double perovskite Sr2YSbO6
functional: HSE06
unit cell dimension a: 5.799 Å
length of lattice vector b: 5.857 Å
cell parameter along the c axis: 10.05 Å